## AlN, complex of a boron dopant on an aluminum site and a native nitrogen interstitial, charge 0, spin 1/2, about Cs symmetry, nucleus: Al with 5 N at 1.86 to 2.28 Å, 2.28 Å from the atom with the most spin, mean of 2 alike
r2SCAN on HSE06 geometries results
remark: the isotropic part lacks core polarization
²⁷Al Fermi contact coupling A_iso: 23.9 MHz
²⁷Al anisotropic hyperfine constant b (A∥ = a + 2b): 2.81 MHz